{"compound": "MnFeAl2", "space_group": "Cmcm", "system": "neutral Mn vacancy, 32-atom cell", "method": "PBEsol", "remark": "doubtful", "net magnetic moment of the simulation cell (spin only) [Bohr magnetons]": 19.45}
{"compound": "orthorhombic Cu2 S3 Si1", "space_group": "Cmc2_1", "system": "Pd_Cu, 1 in every 12 substituted", "method": "AK13", "net magnetic moment of the simulation cell (spin only) [Bohr magnetons]": 0.994, "maximum local spin moment [Bohr magnetons]": 0.482}
{"compound": "tetragonal O3 W1", "space_group": "P4/nmm", "system": "Fe_W, doped with 25% iron", "method": "r2SCAN", "net magnetic moment of the simulation cell (spin only) [Bohr magnetons]": 4, "maximum local spin moment [Bohr magnetons]": 1.967}
{"compound": "Ni2SiO4", "space_group": "Fd-3m", "system": "P substituting for Ni, 1 in 8", "method": "LDA+U", "net magnetic moment of the simulation cell (spin only) [Bohr magnetons]": 13, "maximum local spin moment [Bohr magnetons]": 1.686}
{"compound": "hexagonal Cu1 Se7 Si1 Y3", "space_group": "P6_3", "system": "Li_i[0], supercell size: 24 atoms", "method": "HSE06", "remark": "doubtful", "net magnetic moment of the simulation cell (spin only) [Bohr magnetons]": 0.167, "maximum local spin moment [Bohr magnetons]": 0.040}
{"compound": "monoclinic O5 V1 Y2", "space_group": "C2/c", "system": "P_V, 1 in every 4 substituted", "method": "r2SCAN+D3(BJ)", "net magnetic moment of the simulation cell (spin only) [Bohr magnetons]": 4, "maximum local spin moment [Bohr magnetons]": 1.064}
{"compound": "HMnOCl", "space_group": "Cmc21", "system": "Zn substituting for Mn, 1 in 8", "method": "r2SCAN", "net magnetic moment of the simulation cell (spin only) [Bohr magnetons]": 5, "maximum local spin moment [Bohr magnetons]": 4.386}
{"compound": "monoclinic ordered LuTa0.5Nb0.5O4", "space_group": "P2", "system": "V_Lu[0] (site 2 of 2), supercell size: 24 atoms", "method": "BEEF-vdW", "net magnetic moment of the simulation cell (spin only) [Bohr magnetons]": 3, "maximum local spin moment [Bohr magnetons]": 0.495}
{"compound": "monoclinic F5 Sc1 Sn1", "space_group": "C2/c", "system": "Sc_i[0], supercell size: 28 atoms", "method": "r2SCAN", "net magnetic moment of the simulation cell (spin only) [Bohr magnetons]": 1, "maximum local spin moment [Bohr magnetons]": 0.243}
{"compound": "Cu2B2SSe3", "space_group": "C2", "system": "P substituting for S, 1 in 4", "method": "mBEEF", "remark": "doubtful: the moment doesn't fit the electron count, so bands are partly filled on this k-mesh", "net magnetic moment of the simulation cell (spin only) [Bohr magnetons]": 0.888, "maximum local spin moment [Bohr magnetons]": 0.147}
{"compound": "chalcopyrite AgGaSe2", "space_group": "I-42d", "system": "Au_Ga, 1 in every 8 substituted", "method": "PBEsol", "remark": "doubtful", "net magnetic moment of the simulation cell (spin only) [Bohr magnetons]": 0.348, "maximum local spin moment [Bohr magnetons]": 0.033}
{"compound": "tetragonal Ag1 Gd1 Mg2", "space_group": "I4/mmm", "system": "Sn_Mg, 1 in every 16 substituted", "method": "PBEsol", "net magnetic moment of the simulation cell (spin only) [Bohr magnetons]": 0.000, "maximum local spin moment [Bohr magnetons]": 7.160}